Task: estimate the scalar-relativistic r²SCAN result for the Ar–Bi pair (neutral atoms, isolated) (lowest-lying state found, classical elastic scattering, repulsive part of the interaction, vs. relative kinetic energy) (remark: not checked against measurements).
Answer: momentum transfer cross-section σmt at a collision energy of 100 eV 5.08 Å², momentum transfer cross-section σmt at a collision energy of 300 eV 3.03 Å², momentum transfer cross-section σmt at a collision energy of 1000 eV 1.59 Å² and momentum transfer cross-section σmt at a collision energy of 3000 eV 0.811 Å²

Task: estimate the PBE0-D3(BJ) result for the gas-phase reaction CH4 → CH3 + H.
Answer: ΔrH(298 K) 426.1 kJ mol⁻¹ and ΔrS(298 K, 1 bar) 123 J/(mol K)

Q: What does rev-vdW-DF2 give for the band of the antisymmetric Si-H stretch of SiH3 bonded to Si (one mode per cell) at the reacting site after the step Si2H6(g) → SiH3* + SiH3* (at neighbouring atoms of two dimers in one row (bare Si and bare Ge)) on Si (001) (2×1 phase, H-capped elsewhere) (cell area 2.4 nm²) (remark: the product may have lower forms)?
A: The harmonic wavenumber is 2142 cm^-1.

Q: What does HSE06 on r²SCAN geometries give for an O atom (bonded to 1 In and 3 Zn at 1.88 to 2.31 Å) in amorphous phase of In-Ga-Zn-O with 2:1:3 cation stoichiometry (quenched sample no. 1, free of defects) (remark: such values missed their lab check; a learned potential made the glass)?
A: The ¹⁷O quadrupolar coupling constant C_Q is -3.39 MHz.